First-principles data

- CrAsO4 [I41md]: r2SCAN+U electron effective mass in the ab plane 0.46 m_0, effective mass of electrons along the crystallographic c axis 0.52 m_0
- TlFeSe2 [C2/m]: r2SCAN+rVV10 mean Bader effective charge Q_B of Tl 0.60 e, mean Bader effective charge Q_B of Fe 0.91 e, mean Bader effective charge Q_B of Se -0.76 e
- C6H14Bi2I8N2O4S2 [P21]: r2SCAN+rVV10 electron effective mass along [010] 1.0 m_0, conduction-band effective mass along the [101] axis 9.0 m_0, electron effective mass along an axis tilted 13 degrees from [10−1] 38 m_0
- BaGaSn2 [P21/m]: r2SCAN meta-GGA cell volume per atom 30.4 Å3/atom
- CuCsO2 [Cmcm]: r2SCAN meta-GGA avg. Bader vol. (Cs) 36.9 Å³, avg. Bader vol. (Cu) 12.7 Å³, avg. Bader vol. (O) 16.2 Å³
- C15H11ClO2 [P21]: r2SCAN+rVV10 chlorine electric field gradient (V_zz) 34.7 ×10²¹ V/m², chlorine electric field gradient (EFG) asymmetry parameter 0.12, abs(C_Q) for Cl 68.5 MHz, maximum chlorine nuclear quadrupole resonance (NQR) frequency 34.3 MHz
- AgCaBaF7 [P21/c]: r2SCAN meta-GGA m_e* (⊥ bc) 12 m_0
- AlAu3 [C2/m]: r2SCAN meta-GGA ε′(633 nm) -12, imaginary permittivity ε″ at 633 nm 14
- Sn2TeSe [R-3m]: r2SCAN+rVV10 ε″ (interband, 0.5 eV) 12, ε″ (interband, 0.75 eV) 18, ε″ (interband, 1 eV) 31, ε″ (interband, 1.25 eV) 39, ε″ (interband, 1.5 eV) 52, ε″ (interband, 2 eV) 53
- BiCaBaBr [R-3m]: r2SCAN+rVV10 theoretical E_g^dir 2.27 eV, theoretical E_g^SOC 1.73 eV
- C18H24I2 [P-1]: r2SCAN+rVV10 theoretical E_g^dir 3.62 eV, theoretical E_g^SOC 3.34 eV
- Y5P4O [I4]: r2SCAN meta-GGA cell volume per atom 21.4 Å3/atom
- CuPd2Ge4 [R-3m]: r2SCAN meta-GGA ε″ (interband, 3 eV) 10, ε″ (interband, 5 eV) 6.6
- Ag2NbO6P [C2/m]: r2SCAN meta-GGA theoretical E_g^dir 2.86 eV
- SrHAsO4 [P2/c]: r2SCAN meta-GGA 2p orbital population per O atom (occupied states) 5.0, VBM-referenced center of mass of the occupied O 2p partial DOS -2.30 eV
- Sm2Pr2O4Se3 [Amm2]: r2SCAN meta-GGA formation energy from the elements -3.03 eV/atom
- TlH3S2 [P-1]: r2SCAN+rVV10 shifted to the HSE06 gap index of refraction at 35° to the b-axis for a wavelength of 589 nm 2.12, RI at 589 nm (vibration direction 52° from a) 2.26, principal refractive index at 589 nm (axis inclined 30° to c) 2.53
- CuMn3La2Ge4 [P-4m2]: r2SCAN meta-GGA partial DOS of La 5d states at E_F per eV and La atom 0.76, partial DOS of La 4f states at E_F per eV and La atom 0.091, partial DOS of Mn 3d states at E_F per eV and Mn atom 0.62, partial DOS of Cu 3d states at E_F per eV and Cu atom 0.17, partial DOS of Ge 4s states at E_F per eV and Ge atom 0.036, partial DOS of Ge 4p states at E_F per eV and Ge atom 0.26
- CsNpBr6 [R-3m]: r2SCAN+rVV10 shifted to the HSE06 gap theoretical absorption threshold measured from the band-gap energy 0.55 eV, photon energy at which the direct absorption coefficient reaches 10 μm⁻¹ 2.45 eV, 589 nm absorption coefficient due to k-conserving transitions 1.8 per μm, theoretical maximum power conversion efficiency of a 0.5 μm thick solar cell from direct absorption 17.5 %
- CuSbTe2 [R-3m]: HSE06 hybrid DFT theoretical E_g^SOC 0.00 eV
- CoY4 [Fdd2]: r2SCAN meta-GGA electronic DOS at the Fermi energy 0.93 per eV per atom
- Zn3Ni2Ca2 [C2/m]: r2SCAN meta-GGA unscreened Drude ħω_p 4.55 eV, lowest of the three principal unscreened plasma energies 3.26 eV, lowest plasmon energy 11.37 eV, localized surface plasmon resonance quality factor −ε_1/ε_2 at 633 nm 0.55, solar-weighted absorptance of an optically thick sample 36 %, visible light transmittance of a 10 nm film 38 %
- C10H8Br2N2Zn [P-1]: r2SCAN+rVV10 effective hole mass parallel to a 1.7 m_0
- InBa5I4 [I4/m]: r2SCAN+rVV10 unscreened Drude ħω_p 1.83 eV, lowest of the three principal unscreened plasma energies 1.67 eV, lowest plasmon energy 10.03 eV, solar-weighted absorptance of an optically thick sample 66 %, visible light transmittance of a 10 nm film 63 %, hyperbolic bandwidth 0.00 eV